DFT results

Ag6Al (C2/m) | GFN1-xTB (tight binding) (remark: doubtful: it relaxed to a cell whose proportions differ from the given one's by over 8%) | volume per atom: 18.5 Å3/atom
Cd4BeTe5 (R3m) | MACE-MPA-0+D3(BJ) (machine-learned potential) | volume per atom: 32.3 Å3/atom